## Co_5/O-TiN(111) (full O layer on the next N sites), unreacted with the surface
RPBE results
remark: the same calculation in r2SCAN+rVV10 missed its lab check; an idealized termination
energy of the heaped or upright form less the flat-lying form: -0.37 eV

## ferroelectric lithium niobate, titanium in an interstitial position, μi = μi(pure element) for every species
rev-vdW-DF2 with HSE06 band edges results
remark: a lower state may be missing; the guest may have taken a host atom's site; not checked against measurements
defect formation energy with EF halfway between the VBM and CBM: -6.33 eV
stable charge state q at midgap EF: 4 e

## hydroxylated α-Al2O3(0001), with 15.3 bridging OH per nm², surface O atom (bonded to H and 2 Al, and to Zn of the adsorbate; donating 2 H bonds to O; level with the adsorbate-free surface's top heavy atom) beside intact adsorbed ZnMe2, coverage 0.73 per nm²
HSE06 ΔSCF on r²SCAN+rVV10 geometries results
remark: its lab check passed, but had no case like this
BE(O 1s) relative to E_vac of the surface prior to adsorption (single-line experimental calibration): 535.74 eV
O 1s CLS relative to the substrate component: 1.59 eV

## amorphous Ga-Zn-O with Ga:Zn = 1:2, Zn atom (with a share of the trapped electrons; neighbours O at 1.98, 2.04 and 2.05 Å; nearest metal Ga at 2.38 Å; 3.55 Å from the defect) at interstitial H (charge -1; as a hydroxyl; nearest metals Zn at 2.4 Å, Ga at 2.5 Å, Zn at 2.5 Å, Zn at 2.5 Å and Ga at 3.0 Å)
r²SCAN results
remark: not checked against measurements; a learned potential made the glass; metals trap two of the electrons, and in HSE06 such forms are almost never as stable as charge +1; without the cell's charged background, about 0.2 eV higher per unit of positive charge; with the core hole its sign may differ
ΔEB(Zn 1s, initial state) with respect to the pristine-film Zn average: 0.22 eV
initial-state Zn 1s core-level shift (CLS) from the same atom's binding energy in the pristine structure: -0.18 eV

## short-circuited Ag(001)/PbTiO3(001)/Ag(001) capacitor with a tetragonal P4mm film, 17 cation planes thick, ending in PbO, fcc Ag strained to fit the film, abrupt single-domain model
PBEsol with a finer k-mesh on r²SCAN+rVV10 geometries results
remark: the same calculation in r2SCAN+rVV10 missed its lab check; the electrode is strained by up to 5.0%; sensitive to the k-mesh; a band edge is near the Fermi level in r2SCAN+rVV10, so carriers may spill into the film; includes any change in the interface's bonding
ΔΦB for electrons (P away from electrode − P toward electrode): 1.40 eV

## amorphous Ga-Zn-O with Ga:Zn = 1:5, interstitial H (charge 0; as H on metal; nearest metals Zn at 1.8 Å, Zn at 1.8 Å, Zn at 2.6 Å, Zn at 2.7 Å and Zn at 3.1 Å)
LAK on r²SCAN geometries results
remark: not checked against measurements; a learned potential made the glass; the structure isn't a minimum in HSE06; this form is never the stable one in HSE06
rms width of the whole ESR spectrum from In, Ga and H hyperfine coupling: 10.8 mT
rms width of the whole ESR spectrum from In, Ga and H hyperfine coupling with the dominant nucleus omitted: 0.8 mT
spin participation ratio (as a fraction of a cell of about 150 atoms): 0.074

## gas-phase ion-pair formation e⁻ + Hf(SiMe3)(OMe)3 → Hf(OMe)3⁺ + SiMe3⁻ + e⁻
ωB97M-V//ωB97X-D3(BJ) results
remark: not checked against measurements
reaction threshold energy from thermochemistry at 0 K: 7.89 eV

## adlayer of MoCp on Si-terminated Mo3Si(110), surface cell area 1.35 nm²
optB88-vdW//rev-vdW-DF2 results
remark: not checked against measurements; at best metastable in rev-vdW-DF2; lies above a mixture of thinner and denser layers in rev-vdW-DF2
mean reaction energy per adsorbate for forming the adlayer from Mo(s), CH4(g) and H2(g), at 3.7 nm⁻²: 5.04 eV

## gas-phase dissociative attachment (e + CH2FCH=CH2 → H + CHFCHCH2⁻), parent molecule: 3-fluoropropene
ωB97M-V//ωB97X-D3(BJ) results
remark: not checked against measurements
reaction threshold energy from thermochemistry at 0 K: 3.02 eV

## gaseous Mg(O2CH)2, name: bis(formato)magnesium
CCSD(T)//ωB97X-D3(BJ) results
remark: not checked against measurements; the ion is at best metastable
adiabatic electron affinity Eea: 0.06 eV
VDE (anion): 1.01 eV

## Cl at the Σ17 (410)[001] symmetric tilt grain boundary in fcc Cu, one solute atom per 0.79 nm²
r²SCAN results
remark: not checked against measurements
solute energy at the fracture surface, left in place after cleavage, relative to substitutional solution in bulk Cu (negative = segregates): -4.13 eV

## tetragonal P42/nmc phase of HfO2 with Al on 6.25% of the cation sublattice, 1.56% of O sites vacant for charge compensation and a further 3.12% vacant without compensation, fully relaxed, single Hf30Al2O61 SQS
r²SCAN+rVV10 results
remark: not checked against measurements; the tetragonal cell is distorted, and is tetragonal only on average
⟨ε∞⟩: 4.93

## amorphous In-Zn-O with In:Zn = 1:2, O atom (bonded to 1 In and 3 Zn at 1.91 to 2.09 Å), pristine structure from quench run 1
r²SCAN with semicore states results
remark: such values missed their lab check; a learned potential made the glass
¹⁷O C_Q: 1.84 MHz

## polar orthorhombic (space group No. 29, Pca2_1) Hf0.5Zr0.5O2 containing Nb on 12.5% of cation sites and compensating cation-site vacancies on 3.12% of cation sites, 0 GPa, one Zr14Hf13Nb4O64 quasirandom supercell, spatially uniform +P to −P switching, cross-plane oxygen motion through Pbcm
PBEsol results
remark: the same calculation in r2SCAN+rVV10 missed its lab check; real films switch at far lower fields
homogeneous-switching coercive field from the path's steepest slope, forward: 17.5 MV/cm
theoretical intrinsic coercivity from the steepest slope of the polarization-reversal path, backward: 19.3 MV/cm

## amorphous In-Zn oxide (In:Zn = 1:3), O atom (bonded to 1 In and 3 Zn at 1.93 to 2.09 Å), defect-free, quenched sample 1
r²SCAN with semicore states results
remark: such values missed their lab check; a learned potential made the glass
¹⁷O C_Q: -2.16 MHz

## free-standing wurtzite (P6_3mc) GaN(11-20) slab with 10 cation layers, both in-plane lattice parameters strained by +2%, bare faces
r²SCAN+rVV10 results
remark: not checked against measurements; the k-mesh can miss a band edge
two-surface average ionization energy (IE): 6.11 eV
electron affinity averaged over both surfaces: 4.09 eV
theoretical Eg (counting any surface states): 2.02 eV

## β-Si3N4(0001) (6.0 NH2/nm², 6.0 NH/nm²), surface N atom (bonded to 2 Si, and to Si of the adsorbate; 1.4 Å below the adsorbate-free surface's top heavy atom) beside the adsorbed product of the step N-H* + N-SiHCl2* → (N)2SiHCl* + HCl (earlier: SiHCl3 binds at N-H and loses Cl as HCl), adsorbed at an areal density of 0.67/nm²
r²SCAN ΔSCF on r²SCAN+rVV10 geometries results
remark: its lab check passed, but had no case like this; the product may have lower forms
BE(N 1s) relative to E_vac of the surface prior to adsorption (single-line experimental calibration): 401.00 eV
N 1s CLS relative to the substrate component: 0.58 eV
N 1s XPS shift due to initial-state effects, measured from the substrate's own peak: 0.50 eV
final-state contribution to the N 1s core-level shift relative to the substrate peak: 0.08 eV

## Lu + O dissociation channel of the isolated LuO molecule
B2GP-PLYP-D3(BJ)//ωB97X-D3(BJ) results
remark: not checked against measurements; includes a large, rough spin-orbit shift; an atom's spin-orbit lowering may be too small
bond dissociation energy (BDE) at 0 K: 6.86 eV

## Co self-adatom on Co(0001) with 25 at.% Si in the outermost layer
r²SCAN+rVV10 results
remark: not checked against measurements; the added element's arrangement is assumed
minimum activation energy for surface diffusion by hopping: 0.134 eV

## gaseous ZnCl2(CO)⁻, doublet, anion of: carbonyldichlorozinc
ωB97X-D3(BJ) results
zero point energy (ZPE): 0.221 eV
lowest vibrational frequency in the harmonic approximation: 66 1/cm
ω_max (harmonic): 1884 1/cm

## monoclinic hafnia, copper in an interstitial position, most stable configuration of each charge state
HSE06 results
remark: the supercell may bias an open shell's anisotropy; not checked against measurements
ΔE^f (q = +2, EF = Ev, hydrostatic, ΔV/V0 = -1.5%): 123 meV
ΔE^f (q = +2, EF = Ev, hydrostatic, ΔV/V0 = +1.5%): -149 meV
ΔE_form (-2% biaxial strain, (001) plane, q = +2, EF at VBM): 190 meV
ΔE_form (+2% biaxial strain, (001) plane, q = +2, EF at VBM): -248 meV
strain-induced shift in formation energy for charge state q = +2 with EF at the valence band maximum, uniaxial stress along [100], ε = -1%: 28 meV
strain-induced shift in formation energy for charge state q = +2 with EF at the valence band maximum, uniaxial stress along [100], ε = +1%: -34 meV

## the gas-phase dissociation BHFCl → BHCl + F
PBE0-D3(BJ)//ωB97X-D3(BJ) results
remark: not checked against measurements
bond dissociation energy (BDE) at 0 K: 7.04 eV

## reaction TiBr* → Ti* + Br* on Si-terminated C54-TiSi2(111) precovered with 8.8 Si per nm², surface cell area 1.36 nm²
harmonic transition-state theory on rev-vdW-DF2 results
remark: this method missed its lab check on clean surfaces' barriers
log10 of the forward rate constant in s⁻¹ at 200 °C: 1.5
log10 of the forward rate constant in s⁻¹ at 300 °C: 3.3
log10 of the forward rate constant in s⁻¹ at 400 °C: 4.6
log10 of the reverse rate coefficient in s⁻¹ per surface site at 300 °C, for unit coverages of the reacting species: 10.7

## monoclinic P21/c Hf0.5Zr0.5O2 doped with 3.12% C on the cation sites, fully relaxed, single Zr16Hf15CO64 SQS
r²SCAN+rVV10 results
remark: not checked against measurements
Hill-averaged bulk modulus: 196 GPa
VRH shear modulus: 93 GPa